First-principles data

crystal  system  method  remark  C_Q (e²qQ/h) of ⁶⁷Zn [MHz]  electric field gradient asymmetry parameter
non-crystalline InGaZnO4 formed by cooling at 270 kelvin per picosecond  Zn atom (bonded to 4 O; 3.01 Å from the defect) at an O vacancy holding one H (charge -1; as H on metal; the missing O was bonded to 2 In, 1 Ga and 1 Zn; nearest metals In at 1.9 Å, Ga at 1.9 Å, Zn at 2.0 Å, In at 2.7 Å and Ga at 3.6 Å)  r²SCAN  such values missed their lab check; a learned potential made the glass; it may ionize in a larger cell; metals trap two of the electrons, and in HSE06 such forms are almost never as stable as charge +1  23.9  0.85